DFT results

zinc telluride (ZnTe), Ge at the Zn position (Ge_Zn), M_tot = 0 μ_B at q = +2, M_tot = 1 μ_B at q = +1 | DFT (r2SCAN) (remark: such values missed their lab check) | emission width at 0 K (electron capture at charge +2) 0.17 eV
cubic yttrium(III) oxide, Cu at the Y position (Cu_Y), Y site type: 6 × O at mean 2.28 Å, spin polarization 1 μB at q = +1 and 2 μB at q = 0, metastable minimum used for q = +1 | DD-r2SCAN (remark: may be a broken-symmetry spin state; such values missed their lab check) | emission width at 0 K (electron capture at charge +1) 0.53 eV